First-principles data

When the reaction Ru(CH2CHCH2)(CH2CHCH)(cod)* → Ru(CH2CHCH2)(cod)* + CH2CHCH* on Ru(0001) (cod: 1,5-cyclooctadiene) is calculated with RPBE//rev-vdW-DF2, the activation energy from the adsorbed reactant is 0.48 eV.

We ran DD-r2SCAN on the Oᵢ-Si(Ga) associate in beta-gallia (lowest-energy structure taken separately for each charge) (remark: not checked against measurements) and found that its algebraically smallest eigenvalue of Pij, the elastic dipole tensor, in the +1 charge state with EF at the valence-band edge (positive if the crystal expands) is 1.3 eV, its elastic dipole tensor, middle principal component, q = +1, EF at VBM, positive if the defect expands the lattice is 5.6 eV and its maximum eigenvalue of the elastic dipole tensor Pij for q = +1 and EF = E_VBM (positive = expansive) is 19.1 eV.

When an In atom (bonded to 5 O at 1.99 to 2.46 Å) in amorphous In-Ga-Zn oxide (In:Ga:Zn = 5:1:3) (defect-free, quenched sample 4) is calculated with r²SCAN (remark: such values missed their lab check, which had only other elements; a learned potential made the glass), the C_Q(¹¹⁵In) is -398 MHz and the electric field gradient asymmetry parameter is 0.50.

We ran rev-vdW-DF2 on pyridine adsorbed on the clean Ti(0001) surface (non-dissociative adsorption, θ = 0.84 nm⁻²) (remark: the same calculation in r2SCAN+rVV10 missed its lab check; the program warned about an electronic state) and found that its E_ads (negative for stable adsorption) is -5.09 eV.

When an In atom (bonded to 5 O; 3.95 Å from the defect) at an O vacancy (charge +2; the missing O was bonded to 2 In and 1 Zn; nearest metals In at 2.3 Å, In at 2.4 Å, Zn at 2.8 Å, In at 2.8 Å and In at 3.1 Å) in a-InGaZnO (In:Ga:Zn = 2:1:2) is calculated with r²SCAN (remark: such values missed their lab check, which had only other elements; a learned potential made the glass), the C_Q(¹¹⁵In) is -182 MHz and the electric field gradient asymmetry parameter is 0.31.

We ran r²SCAN on an O atom (bonded to 4 Zn; 2.79 Å from the defect) at an O vacancy holding one H (charge -1; as H on metal; the missing O was bonded to 1 Ga and 3 Zn; nearest metals Zn at 1.4 Å, Zn at 1.9 Å, Zn at 2.0 Å, Ga at 2.3 Å and Zn at 3.3 Å) in a-Ga-Zn-O (cation ratio Ga:Zn = 1:5) (remark: such values missed their lab check; a learned potential made the glass; it may ionize in a larger cell; metals trap two of the electrons, and in HSE06 such forms are almost never as stable as charge +1) and found that its C_Q (e²qQ/h) of ¹⁷O is 1.65 MHz and its electric field gradient asymmetry parameter is 0.18.

We ran LAK on r2SCAN geometries on an In atom (bonded to 5 O at 2.05 to 2.23 Å) in a-In-Zn-O (cation ratio In:Zn = 1:1) (quenched structure 4, no defects) (remark: such values missed their lab check, which had only other elements; a learned potential made the glass) and found that its C_Q(¹¹⁵In) is 400 MHz.

We ran HSE06 on r2SCAN geometries on an O vacancy holding one H (charge 0; as H on metal; the missing O was bonded to 1 In and 3 Zn; nearest metals In at 1.9 Å, Zn at 1.9 Å, In at 2.4 Å, In at 2.6 Å and Zn at 3.2 Å) in amorphous In-Zn oxide (In:Zn = 1:2) (remark: not checked against measurements; a learned potential made the glass; it may ionize in a larger cell; this form is never the stable one in HSE06) and found that its overall ESR hyperfine broadening from In, Ga and H nuclei (standard deviation σ) is 205.3 mT, its rms width of the whole ESR spectrum from In, Ga and H hyperfine coupling with the dominant nucleus omitted is 7.2 mT and its spin-density participation ratio normalised to a cell of about 160 atoms is 0.061.

We ran r2SCAN+rVV10 on (Ca, Zr) co-doped layered hexagonal GaN with 4.17% Ca and 4.17% Zr on the cation sites, layers held flat (zero external stress, random alloy modelled by one Ga₄₄Ca₂Zr₂N₄₈ SQS) (remark: not checked against measurements) and found that its energy relative to the wurtzite-type (B4) structure is 410.1 meV per formula unit.

When Sc₅Si₃ [P6₃/mcm, hexagonal] is calculated with r2SCAN+rVV10//rev-vdW-DF2 (remark: counts from a magnetic state of an element, which rev-vdW-DF2 finds nonmagnetic), the heat of formation at 298 K from harmonic phonons is -0.838 eV atom⁻¹.

When the aqueous cleavage of the Ga-O bond of Ga(OH)F(H2O)-OGa(OH)2(H2O) (a cluster model of Ga2O3) by H3PO4 (3 further explicit waters, etchant at 1 mol/L, a path on which the metal first binds the new group) is calculated with LC-ωPBE-D3(BJ)/SMD//B3LYP-D4 (remark: this method missed its lab check; includes the metal's uptake of water; the metal may hold too few waters; forms with a further bridge, which can be much lower, were left out), the G(reactant complex) − G(separated reactants) at 25 °C is -3.0 kJ mol⁻¹, the Gibbs energy of activation for TS1 measured from the separated reactants (Ga-O formation and H transfer, 25 °C) is 10.9 kJ mol⁻¹, the Gibbs free energy of the intermediate (bond intact, new non-water ligand on the metal) relative to the separated reactants at 25 °C is -46.7 kJ mol⁻¹, the free energy of the second transition state (Ga–O bond breaking) relative to the isolated reactants at 25 °C is -0.3 kJ mol⁻¹ and the G_rel of the product complex (25 °C, reference: infinitely separated reactants) is -13.8 kJ mol⁻¹.

When a ligand-transfer intermediate in the gas-phase reaction NbI₅ + BH₃ → NbHI₄ + BH₂I (spin singlet, original and newly formed bonds coexisting) is calculated with PW6B95-D3(BJ)//ωB97X-D3(BJ) (remark: not checked against measurements), the enthalpy relative to the separated reactants at 298 K is -91.2 kJ mol⁻¹.

We ran GGA-PBEsol on the Ru(In) defect in indium(III) phosphide (q = +1) (remark: from a small supercell, whose images affect the defect strongly) and found that its onsite force constant Φii of the ruthenium atom along any direction is 17.8 eV/Å².

We ran rev-vdW-DF2 on an adlayer of atomic Si on Si-terminated NiSi2(111) (1.15 nm² cell) and found that its Φ at 0.9 adsorbates per nm² is 4.89 eV, its average Bader charge per adsorbate at a coverage of 0.9 nm⁻² is 0.14 e, its Φ at 2.6 adsorbates per nm² is 5.08 eV, its average Bader charge per adsorbate at a coverage of 2.6 nm⁻² is 0.17 e, its Φ at 7.8 adsorbates per nm² is 4.73 eV and its average Bader charge per adsorbate at a coverage of 7.8 nm⁻² is 0.07 e.

We ran r2SCAN-D4//ωB97X-D3(BJ) on the dissociative (e,2e) reaction of gas-phase MoHCl leading to neutral MoCl and the H⁺ ion (remark: not checked against measurements) and found that its 0 K thermochemical threshold energy is 16.05 eV.

When the surface reaction CH₃C(CH₂)(CH₃)N(ads) → CH₃C(CH₂)CH₃(ads) + N(ads) on the Mo/N termination of β-Mo₂N(001) is calculated with r2SCAN+rVV10//rev-vdW-DF2 (remark: the same calculation in rev-vdW-DF2 missed its lab check), the activation energy from the adsorbed reactant is 0.89 eV.

We ran rev-vdW-DF2 with HSE06 band edges on the Wᵢ defect in Y₃Al₅O₁₂ garnet (atoms exchanged with reservoirs of the pure elements) (remark: a lower state may be missing; an unsure finite-size correction; not checked against measurements) and found that its defect formation energy at mid-gap is 6.81 eV and its favored charge state for the Fermi level at the gap center is 4 e.

We ran ωB97M-V//ωB97X-D3(BJ) on the gas-phase ion-pair dissociation e⁻ + HCO → CH⁺ + O⁻ + e⁻ (remark: not checked against measurements) and found that its 0 K thermochemical threshold energy is 17.48 eV.

When gaseous MoO2F (name: fluorodioxomolybdenum) is calculated with ωB97X-D3(BJ), the mode 1 harmonic frequency (6 modes sorted low to high) is 139 cm^-1, the mode 2 harmonic frequency (6 modes sorted low to high) is 220 cm^-1, the mode 3 harmonic frequency (6 modes sorted low to high) is 347 cm^-1, the mode 4 harmonic frequency (6 modes sorted low to high) is 693 cm^-1, the mode 5 harmonic frequency (6 modes sorted low to high) is 1038 cm^-1 and the mode 6 harmonic frequency (6 modes sorted low to high) is 1091 cm^-1.

We ran r²SCAN on the V(Si) defect in dizirconium silicide [I4/mcm, tetragonal] (remark: not checked against measurements; a lower path may exist) and found that its ΔVm for basal-plane hops is 20.1 Å^3, its Vineyard prefactor of the jump rate, basal-plane hop is 38 THz and its magnitude of the imaginary frequency at the saddle point for basal-plane migration is 1.5 THz.

We ran r²SCAN on the Oᵢ-Liᵢ associate in silicon (lowest-energy structure taken separately for each charge) and found that its algebraically smallest eigenvalue of Pij, the elastic dipole tensor, in the +1 charge state with EF at the valence-band edge (positive if the crystal expands) is 5.8 eV, its elastic dipole tensor, middle principal component, q = +1, EF at VBM, positive if the defect expands the lattice is 6.1 eV and its maximum eigenvalue of the elastic dipole tensor Pij for q = +1 and EF = E_VBM (positive = expansive) is 20.2 eV.

We ran rev-vdW-DF2 on SiH3N(CH3)2 adsorbed on Ni-terminated δ-Ni2Si(100) (axes b < a < c) precovered with 1.3 iPr-amd per nm² (1.57 nm² cell, iPr-amd: N,N'-diisopropylacetamidinate) (remark: the surface itself rearranges; the layer rearranges into a higher form than its reference, and a lower one may exist) and found that its minimum bond length from adsorbed-species silicon to surface nickel is 2.31 angstrom, its minimum bond length from adsorbed-species hydrogen to surface nickel is 1.51 angstrom, its r_max(C–N), adsorbate-internal bonds is 1.46 angstrom, its N–Si bond length in the adsorbate is 1.75 angstrom and its r_max(Si–H), adsorbate-internal bonds is 1.82 angstrom.

When a C atom (bonded to 3 H and N; one of 6 alike) of intact adsorbed HfCp(NMe2)3 on distorted, bare (100) slab of cubic TaN (surface concentration Γ = 0.65 nm⁻²) is calculated with r2SCAN ΔSCF on r2SCAN+rVV10 geometries (remark: its lab check passed, but had no case like this; the thin slab distorts; the surface is metastable, as it has a lower form; the slab is probably too thin, so it may be 0.4 eV off; a bond of the surface opens), the EB(C 1s) (EF = 0, calibrated to one experimental line) is 286.19 eV.

When the aqueous reaction SiF3(N(SiH3)2) + H3PO4 → SiF3(OP(O)(OH)2) + SiH3(NHSiH3) (undissociated solutes at 1 mol L⁻¹ in pure water, no explicit solvent molecules) is calculated with LC-ωPBE-D3(BJ)/SMD//B3LYP-D4 (remark: checked against only a few measurements), the free-energy change ΔG from reactants to products at 25 °C is -10.6 kJ mol⁻¹.

We ran r²SCAN on an O atom (bonded to 3 In and 1 Ga; 3.91 Å from the defect) at interstitial H (charge +1; as a hydroxyl; nearest metals In at 2.6 Å, In at 2.7 Å, In at 2.8 Å, Ga at 2.8 Å and Zn at 2.9 Å) in amorphous InGaZnO4 (cooled at 270 K/ps) (remark: not checked against measurements; a learned potential made the glass; includes a lasting rearrangement of the glass; without the cell's charged background, about 0.2 eV higher per unit of positive charge; with the core hole its sign may differ) and found that its O 1s binding energy shift in the initial-state approximation, relative to the O mean in the pristine film is 0.24 eV and its O 1s BE shift (initial state only, same atom, defective minus pristine) is -0.06 eV.

We ran PBEsol on r2SCAN geometries on substitutional Mg on the Ag site at the maximum of the generalized stacking fault energy (GSFE) curve for 1/6[112̄] slip on the (111) plane in elemental silver [Fm3̄m, cubic] (remark: not checked against measurements) and found that its E_seg at the site nearest the fault plane, negative for binding is -0.014 eV.

We ran r2SCAN on r2SCAN+rVV10 geometries on a C atom (in C4HF5, which has no bond to the surface; bonded to 2 C and F) of reacted hexafluorobutadiene (split into C4HF5 (with H from the slab, with no bond to the surface) and HF (with H from the slab, with no bond to the surface)) on TiN(111), with a full layer of O in the places of the next N, and H on one O in three (coverage 1.08 per nm²) (remark: an idealized termination; other products may be lower; a charge-transfer final state, so the main line may lie higher) and found that its Bader charge on C in the core-hole state, including the charge of the hole is -0.49 e and its increase in the adsorbate's Bader electron population with the core hole (an overestimate of the charge transfer) is 0.57.

When the gas-phase reaction HfCl3(NEt2) → HfHCl3 + EtN=CHMe is calculated with ωB97M-V//PBE0-D3(BJ) (remark: not checked against measurements; the saddle lies below the separated products), the enthalpy of activation at 298 K (one step) is 167.7 kJ mol⁻¹, the GTS − G_reactants at 298 K and 1 bar, single step is 172 kJ mol⁻¹, the GTS − G_reactants at 500 K and 1 bar, single step is 172 kJ mol⁻¹ and the GTS − G_reactants at 700 K and 1 bar, single step is 173 kJ mol⁻¹.

We ran r2SCAN+rVV10 on tetragonal (P42/nmc) Hf0.5Zr0.5O2 with Al on 6.25% of the cation sites and compensating vacancies on 1.56% of the O sites (clamped to the polar phase's (001) plane at 0% biaxial strain, in its own lowest orientation, one quasi-random Hf15Zr15Al2O63 cell) (remark: the tetragonal cell is distorted, and is tetragonal only on average; the atoms moved further after the cell was relaxed, which leaves some stress) and found that its average Born effective charge of Al is 3.24 e, its average Born effective charge of Hf is 5.15 e, its average Born effective charge of Zr is 5.32 e and its average Born effective charge of O is -2.60 e.

When an N atom (in F4H3MoN2; bonded to H, N and Mo) of the adsorbed product of the step N-MoF5* + N2H4 → N-MoF4(NHNH2)* + HF (earlier: MoF6 binds at N-H and loses F as HF) on NH₂/NH-terminated β-Si₃N₄(0001) with 6.0 NH₂ nm⁻² and 6.0 NH nm⁻² (surface concentration Γ = 0.67 nm⁻²) is calculated with r2SCAN ΔSCF on r2SCAN+rVV10 geometries (remark: its lab check passed, but had no case like this; the product may have lower forms), the initial-state N 1s chemical shift referenced to the substrate signal is 2.62 eV.

When an O atom (bonded to 1 In, 1 Ga and 2 Zn; 3.93 Å from the defect) at an O vacancy (charge +2; the missing O was bonded to 2 In, 1 Ga and 1 Zn; nearest metals Ga at 2.1 Å, In at 2.4 Å, In at 2.5 Å, Zn at 2.7 Å and In at 3.0 Å) in a-InGaZnO (In:Ga:Zn = 4:2:3) is calculated with LAK on r2SCAN geometries (remark: such values missed their lab check; a learned potential made the glass), the C_Q (e²qQ/h) of ¹⁷O is 1.27 MHz.

When TiBr₄/C54-TiSi₂(001), clean surface (non-dissociative adsorption, θ = 0.64 nm⁻²) is calculated with r2SCAN+rVV10 (remark: partly dissociated, with a bond stretched by over 18%; the thin slab distorts; the surface is metastable, as it has a lower form), the shortest bond from adsorbed Ti to substrate Ti is 3.10 angstrom, the min. d(Br–Ti), adsorbate Br to surface Ti is 2.58 angstrom, the min. d(Ti–Si), adsorbate Ti to surface Si is 2.47 angstrom and the maximum change in Br–Ti bond length upon adsorption is 0.549 angstrom.